At the r2SCAN+rVV10 level, O2/m-HfO2(-111), hydroxylated (terminal OH: 2.3 nm⁻², bridging OH: 2.3 nm⁻², H2O: 2.3 nm⁻²) (non-dissociative adsorption, θ = 0.76 nm⁻²) (remark: not checked against measurements) shows an adsorption energy (negative if bound) of -0.24 eV. At the HSE06-D3//r2SCAN+rVV10 level, WF6 adsorbed on a freestanding MoS2 monolayer with one S vacancy per 16 top-layer S sites (non-dissociative adsorption, θ = 0.72 nm⁻²) (remark: not checked against measurements) shows an adsorption energy (negative if bound) of -0.51 eV. At the r2SCAN+rVV10 level, AlMeCl2 adsorbed on Si(100)-(2×1), with one H on each dimer atom (coverage 0.85 per nm², intact) (remark: not checked against measurements; counts from the monomer, though the vapour can be largely dimers) shows an adsorption energy (negative if bound) of -0.67 eV. At the ωB97M-V//r2SCAN+rVV10 level, B2H6 adsorption complex on hydroxylated wz-ZnO(10-10) (3.0 terminal OH/nm², 3.0 bridging OH/nm², 3.0 H2O/nm²) (non-dissociative adsorption, θ = 0.75 nm⁻²) (remark: not checked against measurements; at best metastable, as a reacted form is lower in r2SCAN+rVV10) shows an adsorption energy (negative if bound) of -0.36 eV. At the RPBE//rev-vdW-DF2 level, SiHI3 adsorbed on C54-TiSi2(111) with Si termination (remark: the same calculation in rev-vdW-DF2 missed its lab check; some starts fell apart, so it may be short-lived) shows an adsorption energy E_ads (negative = bound) of 0.43 eV and a ΔE_form with HI, SiH4 and H2 gases as the energy reference of -1.38 eV. At the rev-vdW-DF2 level, H2 adsorbed on Si-terminated CoSi2(111) (remark: this method missed its lab check) shows an adsorption energy E_ads (negative = bound) of -0.05 eV. At the rev-vdW-DF2//r2SCAN+rVV10 level, SnF4-adsorbed hydroxylated α-Al2O3 (0001) surface, 15.3 bridging OH groups/nm² (non-dissociative adsorption, θ = 0.73 nm⁻²) (remark: not checked against measurements; at best metastable, as a reacted form is lower in r2SCAN+rVV10; a bond of the surface opens) shows an adsorption energy (negative if bound) of -1.96 eV. At the rev-vdW-DF2//r2SCAN+rVV10 level, butanal adsorbed on α-cristobalite SiO2(101) with 2.4 OSiMe3 and 2.4 OH per nm² (non-dissociative adsorption, θ = 0.61 nm⁻²) (remark: not checked against measurements; distant slab atoms move, so it may depend on the cell's size; one of several forms of this termination; at best metastable, as a reacted form is lower in r2SCAN+rVV10) shows an adsorption energy (negative if bound) of -0.69 eV.